Computed values

- Mo$_{3}$Si (Pm-3n, cubic), O in an interstitial position (O$_{\mathrm{i}}$), most stable position, O coordination: 1 Si + 3 Mo: r²SCAN vibrational energy ħω of O in the fixed host (lowest of three modes) 57 meV, vibrational energy ħω of O in the fixed host (middle of three modes) 74 meV, vibrational energy ħω of O in the fixed host (highest of three modes) 89 meV
- rutile TiO$_{2}$ codoped with 1 Sr_Ti and 2 F_O per 8 f.u., lowest-energy configuration found, zero stress, space group Imm2, ideal rutile axes a ≤ b: PBEsol on r2SCAN+rVV10 geometries (remark: this method missed its lab check) optical permittivity along a 5.38, optical permittivity along b 5.38, optical permittivity along c 5.71
- amorphous SiBCN containing 8 atomic percent hydrogen (modeled as Si$_{28}$B$_{24}$N$_{54}$C$_{8}$H$_{10}$), reaction B-C + NH3 → B-NH2 + H-C of one molecule with one B-C bond, at one representative 1.62 Å B–C bond, attacked B coordinated by 2 N and 1 C, leaving C by 3 B and 1 Si at 104°, 113° and 133° to that bond: PBE0-D3(BJ) on r2SCAN+rVV10 geometries (remark: the glass is a bond-switching model; this glass's gap and easiest reactions may be those of defects) calculated gap of the cell at Γ (before the molecule comes) 4.09 eV, calculated gap of the cell at Γ (with the molecule beside it, before it reacts) 4.46 eV, calculated gap of the cell at Γ (at the transition state) 4.07 eV, calculated gap of the cell at Γ (in the product) 4.05 eV
- N substituting for O in amorphous Al$_{2}$O$_{3}$ sandwiched between Mo(110) electrodes, in amorphous Al$_{2}$O$_{3}$, 4.9 Å from the outermost electrode layer at interface 1, site with 3 Al nearest neighbours, areal density 8.9×10¹³ cm⁻²: LAK (remark: one site in one model; unstable Bader basins) number of Bader electrons that the electrode gains from the defect 0.06, Bader charge of the N atom -2.42 e
- HBr-adsorbed Si(100) (θ = 6.8 HBr/nm², clean starting surface: p(2×2), buckled dimers), removal of one surface atom as SiBr4(g), periodic surface cell, 1.18 nm² in area: r2SCAN+rVV10 (remark: not checked against measurements; a rebuilt layer, which a real surface needn't reach; an upper bound) removal energy (at the easiest site found, with any ligands taken from the surface) 2.93 eV
- wurtzite InN (P63mc), C on In's site, with the pure elements as reservoirs: r2SCAN with HSE06 band edges (remark: an unsure finite-size correction; not checked against measurements) formation energy with Fermi level in mid gap 2.90 eV, most stable charge with Fermi level in mid gap 1 e
- pair of neutral Rb and Sn atoms in vacuum, in the lowest electronic state located: scalar-relativistic r2SCAN highest occupied orbital energy (2.2 Å apart) -2.66 eV, highest occupied orbital energy (2.4 Å apart) -3.00 eV, highest occupied orbital energy (2.6 Å apart) -3.16 eV, highest occupied orbital energy (2.8 Å apart) -3.29 eV
- bare monoclinic WO3(001), ordered monolayer of the phosphonic acid C8H19O3P (R-PO(OH)2 → RPO3H* + H*, R = octyl, H* on a surface anion): rev-vdW-DF2 (remark: not checked against measurements; a small difference, which magnifies errors; at one density or more, protons moved, so the layer isn't quite the equation's product) reaction energy per added molecule (on going from 1.84 to 3.69 per nm², negative if favourable) -2.4 eV
- OH-terminated α-cristobalite SiO$_{2}$(101) bearing 4.9 single Si–OH groups per square nanometer, C atom (in C9H23HfN2O; bonded to 3 H and C; one of 4 alike) of the adsorbed product of the step O-Hf(NEtMe)3* + iPrOH → O-Hf(NEtMe)2(OiPr)* + HNEtMe (earlier: Hf(NEtMe)4 binds at O-H and loses NEtMe as HNEtMe), at a coverage of 0.61/nm²: r2SCAN+rVV10 (remark: the product may have lower forms) bond length C-H 1.09 Å, bond length C-C 1.52 Å, height above the adsorbate-free surface's top heavy atom 1.6 Å
- NH$_{2}$/H-terminated AlN(10-10) (one NH$_{2}$ on each surface Al, one H on each surface N), band of the bend of NH bonded to three Al (the lower in wavenumber of 2 such; one mode per cell) at the reacting site before the step N-H* + MoO2Cl2 → N-MoO2Cl* + HCl, computational cell 0.9 nm² in area: rev-vdW-DF2 harmonic wavenumber 942 cm-1
- the reaction Co(C2H5)Cl* → Co(C2H4)Cl* + H* on Co(0001): harmonic transition-state theory on r2SCAN+rVV10//rev-vdW-DF2 (remark: the same calculation in rev-vdW-DF2 missed its lab check on barriers) log10 of the forward rate constant in s⁻¹ (200 °C) 7.4, log10 of the forward rate constant in s⁻¹ (300 °C) 8.3, log10 of the forward rate constant in s⁻¹ (400 °C) 8.9, log10 of the backward rate constant in s⁻¹ (300 °C, per site at unit coverages) 4.5
- tetragonal HfO$_{2}$:Sn (P42/nmc, Sn at 6.25% of cations), epitaxially strained to the (001) plane of the polar phase at -2% biaxial strain, in its own lowest-energy orientation, single Hf$_{30}$Sn$_{2}$O$_{64}$ SQS: LDA (remark: not checked against measurements; the tetragonal cell is distorted, and is tetragonal only on average) shortest edge of the pseudocubic cell 4.878 Å, middle edge of the pseudocubic cell 5.082 Å, longest edge of the pseudocubic cell 5.182 Å
- the gas-phase ion-pair formation e⁻ + FeH(CO)4 → Fe(CO)4⁺ + H⁻ + e⁻: PBE0-D3(BJ)//ωB97X-D3(BJ) (remark: not checked against measurements; a ground state's spin is unsure) thermochemical threshold energy at 0 K 9.17 eV
- amorphous In-Ga-Zn oxide (In:Ga:Zn = 2:1:2), Zn atom (bonded to 5 O at 1.95 to 2.31 Å), defect-free, quenched sample 2: LAK on r2SCAN geometries (remark: such values missed their lab check; a learned potential made the glass) quadrupole coupling C_Q of ⁶⁷Zn -20.3 MHz
- gas-phase dissociation nPrNH2 → C2H5 + CH2NH2, parent molecule: propylamine: B2GP-PLYP-D3(BJ)//ωB97X-D3(BJ) (remark: not checked against measurements) bond dissociation energy at 0 K 3.31 eV
- hexagonal La$_{2}$O$_{3}$, La-site Al (Al$_{\mathrm{La}}$), charge -1, spin 1/2, about Cs symmetry, nucleus: La with 7 O at 2.34 to 2.88 Å, 3.74 Å from the atom with the most spin: r2SCAN on HSE06 geometries (remark: the cell is far too small for this state) net spin on the atom (in its Voronoi cell) 0.104 electrons